Computed values

r2SCAN meta-GGA gives Zr3TiO8 in Fmm2 a ρ of 5.62 g/cm3, a ΔE vs. competing phases of 22 meV/atom and an atomisation energy per atom of 7.32 eV/atom.

HSE06 hybrid DFT predicts that NaCl-type rubidium chloride has a calculated energy band gap of 6.18 eV. As measured, it has a band gap of 8.3 eV.

r2SCAN meta-GGA predicts that hexagonal KLuZn2Ge2 in P-6m2 has a formation energy of -0.37 eV/atom.

PBEsol, from the optical spectrum gives tetragonal Mg2TiRu2 in I4/mmm (wavelength: 633, thickness: 10) a free-carrier plasma energy of 4.15 eV.

r2SCAN+U gives LiNi2FeO4 in P4/mmm a site magnetic moment (max.) of 3.96 Bohr magnetons, a Js of 0.00 T and a lowest energy among non-FM spin configurations, referenced to FM of -156 meV per magnetic atom.

r2SCAN meta-GGA gives trigonal Li3BrCl2 in P-3m1 a magnetic moment of 0.00 μ_B/atom.

r2SCAN, of the electrons alone, at long wavelengths gives monoclinic RbB2F7 in C2 a birefringence magnitude of 0.013 and an index of refraction of 1.345.

DFT (PBEsol) predicts that rhombohedral Ra3BaPt2 in R3m has a logarithmic average phonon frequency ω_log of 5.5 meV and a product λ⟨ω²⟩ of EPC constant and mean square phonon frequency of 7 meV².

HSE06 hybrid DFT predicts that trigonal Li2B3N3Br2 in P321 has a calculated energy band gap of 4.99 eV.

r2SCAN, from the optical spectrum predicts that NbS3 in P21/m has a free-carrier plasma energy of 4.92 eV.

r2SCAN meta-GGA gives orthorhombic Ba2LaGaO5 in Ama2 a formation energy of -2.96 eV/atom.

r2SCAN+rVV10 predicts that LiBiO2 in P21/m has a formation energy of -1.60 eV/atom.

strained cells' stresses (r2SCAN) gives rhombohedral ordered LaIn0.5Al0.5H6 in R-3 (temperature: 300, bands: hse06, carriers: holes, doping: 19) a longitudinal modulus CL as entered in AMSET of 111 GPa.

r2SCAN+rVV10, from the Fermi surface gives Sr2Ga2Se in R-3m a ⟨ħω_p⟩ of 2.53 eV.

r2SCAN+U predicts that orthorhombic Li2CoO3 in Immm has a formation energy of -1.60 eV/atom.

r2SCAN meta-GGA gives tetragonal BaAu2S2 in I4_1/amd a magnetic moment of 0.00 μ_B/atom.